crystal, case, functional, remark, C_Q(⁶⁷Zn) [MHz]
amorphous InGaZnO₄ cooled from the melt at 3 K/ps, "Zn atom (bonded to 4 O; 2.77 Å from the defect) at an O vacancy (charge +2; the missing O was bonded to 1 In and 2 Ga; nearest metals Ga at 2.4 Å, Zn at 2.7 Å, Ga at 2.7 Å, In at 2.8 Å and Zn at 2.8 Å)", HSE06 on r2SCAN geometries, such values missed their lab check; a learned potential made the glass, 24.6